Computed values

We ran DFT (r2SCAN) on Y8CP3Se4 (R-3m) and found that its band center ε_4p − E<sub>F</sub> of occupied Se states is -4.50 eV.
When cubic Yb<sub>4</sub>As<sub>3</sub> is calculated with r2SCAN+rVV10, the band center ε_4p − E<sub>F</sub> of occupied As states is -2.67 eV.
When La<sub>6</sub>SnSe<sub>3</sub>S<sub>2</sub> (C2/m) is calculated with r2SCAN+rVV10, the band center ε_5p − E<sub>F</sub> of occupied Sn states is -1.42 eV, the Se 4p electron count per atom (filled states) is 4.5, the band center ε_4p − E<sub>F</sub> of occupied Se states is -4.22 eV, the S 3p electron count per atom (filled states) is 4.5 and the band center ε_3p − E<sub>F</sub> of occupied S states is -4.59 eV.
When Sn<sub>3</sub>AsSCl (P2<sub>1</sub>/m) is calculated with r2SCAN+rVV10, the band center ε_4p − E<sub>F</sub> of occupied As states is -3.57 eV, the S 3p electron count per atom (filled states) is 4.6, the band center ε_3p − E<sub>F</sub> of occupied S states is -4.16 eV, the Cl 3p electron count per atom (filled states) is 5.4 and the band center ε_3p − E<sub>F</sub> of occupied Cl states is -4.61 eV.
We ran DFT (r2SCAN) on Y<sub>5</sub>BiP<sub>4</sub> (R-3m) and found that its band center ε_3p − E<sub>F</sub> of occupied P states is -2.66 eV.
When AuSnSe (Pnma) is calculated with r2SCAN+rVV10, the band center ε_4p − E<sub>F</sub> of occupied Se states is -3.72 eV.
When Tl<sub>5</sub>Rh<sub>2</sub>Cl<sub>12</sub> (C2/m) is calculated with r2SCAN+rVV10, the band center ε_3p − E<sub>F</sub> of occupied Cl states is -3.67 eV.
When Y<sub>8</sub>Ge<sub>3</sub>AsTe<sub>4</sub> (R-3m) is calculated with r2SCAN+rVV10, the band center ε_5p − E<sub>F</sub> of occupied Te states is -3.81 eV.
We ran r2SCAN+rVV10 on CaYbAsBr (R3m) and found that its band center ε_4p − E<sub>F</sub> of occupied As states is -2.63 eV, its Br 4p electron count per atom (filled states) is 5.5 and its band center ε_4p − E<sub>F</sub> of occupied Br states is -6.36 eV.
When La<sub>2</sub>SiP (Cmcm) is calculated with r2SCAN+rVV10, the band center ε_3p − E<sub>F</sub> of occupied P states is -2.31 eV.
We ran r2SCAN+rVV10 on Bi<sub>3</sub>Te<sub>4</sub> (R-3m) and found that its band center ε_5p − E<sub>F</sub> of occupied Te states is -3.26 eV.
When TiGeSe (P4/nmm) is calculated with DFT (r2SCAN), the band center ε_4p − E<sub>F</sub> of occupied Se states is -4.15 eV.